Crystal, Space group, System, Theory, Remark, Result
Hf2NbO6, No. 164, -2.4% strain applied along the [0001] axis, DFT-PBE, -, "energy difference ΔE with respect to the unstrained lattice 3.365 meV per atom; σ (uniaxial, tension positive) -3.845 GPa"
Mg3ZnO4, No. 221, -1% biaxial strain parallel to (001), PET-OMat-S (machine-learned potential), -, energy difference ΔE with respect to the unstrained lattice 1.730 meV per atom; average in-plane stress (tensile positive) -2.913 GPa
Zr2CuSe4, Fd-3m, -0.5% biaxial strain in the (110) plane, PET-OMAD-S (machine-learned potential), -, energy difference ΔE with respect to the unstrained lattice 0.283 meV per atom; average in-plane stress (tensile positive) -0.447 GPa
CuBiSCl2, No. 63, +2% strain applied along the [100] axis, PET-OMat-S+D3(BJ) (machine-learned potential), -, "energy difference ΔE with respect to the unstrained lattice 1.098 meV per atom; σ (uniaxial, tension positive) 0.845 GPa"
C, No. 227, +1.5% biaxial strain parallel to (111), DFT-PBE, -, energy difference ΔE with respect to the unstrained lattice 9.311 meV per atom; average in-plane stress (tensile positive) 17.28 GPa
Hf4Ni7Ge6, No. 229, +0.8% strain applied along the [001] axis, MACE-MPA-0 (machine-learned potential), -, "energy difference ΔE with respect to the unstrained lattice 0.607 meV per atom; σ (uniaxial, tension positive) 1.668 GPa"
SnGe2Se3, No. 12, +2.25% biaxial strain parallel to (010), DFT-PBEsol, doubtful: it includes the strain energy of another functional's geometry, energy difference ΔE with respect to the unstrained lattice 21.63 meV per atom
NiFe, Fmmm, "+2% uniaxial strain along [100], other dimensions held", SevenNet-0 (machine-learned potential), -, "energy difference ΔE with respect to the unstrained lattice 3.164 meV per atom; σ (uniaxial, tension positive) 4.427 GPa"
MgZnSn4O10, No. 38, +1% biaxial strain parallel to (001), DFT-PBEsol, -, energy difference ΔE with respect to the unstrained lattice 1.829 meV per atom; average in-plane stress (tensile positive) 2.457 GPa
In4PAs3, R3m, "+2.4% uniaxial strain along [11-20], other dimensions held", DFT-PBEsol, -, "energy difference ΔE with respect to the unstrained lattice 4.732 meV per atom; σ (uniaxial, tension positive) 2.286 GPa"
Ge3Si3N8, No. 5, "-3% [001] uniaxial strain, lateral dimensions fixed", PET-OMAD-S (machine-learned potential), -, "energy difference ΔE with respect to the unstrained lattice 9.501 meV per atom; σ (uniaxial, tension positive) -9.851 GPa"
YGaAl2N4, P3m1, -1% uniaxial strain along [0001], DFT-PBE, -, "energy difference ΔE with respect to the unstrained lattice 1.047 meV per atom; σ (uniaxial, tension positive) -2.532 GPa"
Zn2SSe, P-4m2, +1.2% uniaxial strain along [001], DFT-PBE, -, "energy difference ΔE with respect to the unstrained lattice 0.409 meV per atom; σ (uniaxial, tension positive) 0.630 GPa"
Hf3TiAl2C2, No. 164, +1.5% biaxial strain parallel to (0001), DFT-r2SCAN, doubtful, energy difference ΔE with respect to the unstrained lattice 7.553 meV per atom
NaInO2, No. 166, +0.8% biaxial strain parallel to (0001), SevenNet-0 (machine-learned potential), -, energy difference ΔE with respect to the unstrained lattice 1.285 meV per atom; average in-plane stress (tensile positive) 1.970 GPa
kappa-Al2O3, -, +2.4% biaxial strain parallel to (010), rigid-ion Morse (force field), -, energy difference ΔE with respect to the unstrained lattice 12.65 meV per atom; average in-plane stress (tensile positive) 9.532 GPa